| crystal | space group | system | theory | remark | result |
|---|---|---|---|---|---|
| wurtzite BP | P63mc | +2.4% biaxial strain in the (11-20) plane, other dimensions held | PBEsol | - | m_h* (harmonic average over directions) 0.360 m₀; strain-induced change in total energy 18.28 meV atom⁻¹; half-trace of the in-plane stress tensor (compression negative) 10.12 GPa |
| AlIn3N4 | P-43m | - | WC | doubtful | m_h* (harmonic average over directions) 0.961 m₀ |
| NaNCO | R3m, rhombohedral | (0001) biaxial strain, ε = -1.5% | mBJ | - | m_h* (harmonic average over directions) 3.016 m₀ |
| zinc-blende BeSe | F-43m | -0.75% biaxial strain in the (001) plane | AM05 | - | m_h* (harmonic average over directions) 0.354 m₀ |
| AlH3 | R-3c | at 15 GPa | revPBE+D3(BJ) | - | m_h* (harmonic average over directions) 0.659 m₀ |
| InAlP2 | P-4m2 | - | PBEsol | - | m_h* (harmonic average over directions) 0.245 m₀; VRH shear modulus G 38.00 GPa; Hill-averaged Young's modulus 97.79 GPa; elastic stiffness c11 136.0 GPa; elastic stiffness c12 35.68 GPa |
| BaAg2S2 | I4/mmm, tetragonal | - | PBEsol | doubtful | m_h* (harmonic average over directions) 0.845 m₀ |
| rock-salt strontium sulfide | Fm-3m, cubic | (001) biaxial strain, ε = -1.5% | r2SCAN | - | m_h* (harmonic average over directions) 0.548 m₀; strain-induced change in total energy 5.776 meV atom⁻¹; half-trace of the in-plane stress tensor (compression negative) -2.205 GPa |